Calculated properties

DFT (r2SCAN) predicts that hexagonal CdSnS2 (space group No. 186) has a volume of 26.6 Å³ per atom.
r2SCAN+rVV10 gives trigonal HgGaTeI (space group No. 156) a volume of 33.1 Å³ per atom.
DFT (r2SCAN) gives a neutral Cu vacancy in CuTiZrS4 (space group Imma) (28-atom cell, from the pure elements) a formation energy of 0.25 eV.
DFT (r2SCAN) predicts that orthorhombic TiTaO4 (space group No. 35) has a density of states within about 0.4 eV of the Fermi level of 0.291 states/eV per atom, a spin polarisation near the Fermi level of 66.60 % and a largest spin moment on one atom of 0.719 μB.
PBEsol+D3 predicts that triclinic Ag4Ga4Se7S (space group No. 1) has a calculated band gap of 0.45 eV.
N12-SX predicts that rhombohedral Sc2In2GaN5 (space group No. 166) has a calculated widest gap near the Fermi level of 2.802 eV and a calculated gap between filled and empty levels of 2.802 eV.
rVV10 predicts that a freestanding sheet of triclinic In2Sb2Se3Te3 (space group No. 1) (thickness 1 layer) has a density of states within about 0.2 eV of the Fermi level of 0.358 states/eV per atom.
HISS predicts that Rb3NbSe2Te2 (space group Fmm2) has a shear modulus (Hill average) of 4.95 GPa, a Young's modulus (Hill average) of 13.15 GPa, a Poisson's ratio (Hill average) of 0.329, a longitudinal speed of sound in a polycrystal of 2.230 km/s, a transverse speed of sound in a polycrystal of 1.127 km/s and an elastic Debye temperature of 109.4 K.
MACE-MPA-0 (machine-learned potential) gives a neutral Zr antisite on the Na site (Zr_Na) in trigonal Na2ZrF6 (space group No. 162) (27-site supercell, all Δμ = 0 relative to the elemental phases) a formation energy of 3.98 eV.
MACE-MPA-0 (machine-learned potential) gives monoclinic BaSrLi2Bi2Te6 (space group No. 6) a transverse speed of sound in a polycrystal of 1.589 km/s and an elastic Debye temperature of 161.6 K.
DFT (r2SCAN) predicts that O substituting for N (site 1 of 6) in Hf3Zr4CN6 (space group P1) (1 in 12) has a substitution energy of -1.16 eV.
DFT (r2SCAN) gives Nb substituting for Sb in CuSbS (space group Pnma) (1 in 8) a net spin moment of the cell of 1.974 μB and a largest spin moment on one atom of 1.140 μB.